First-principles data

Ta at the Σ11 (332)[1-10] symmetric tilt grain boundary in bcc Mo, most stable site, one solute atom per 0.93 nm² by r2SCAN meta-GGA => solute-to-nearest-Mo distance for the Ta solute 2.72 Å, net atomic charge of the Ta solute (Bader) 0.68 e, site volume of the Ta solute from Voronoi tessellation 18.4 Å3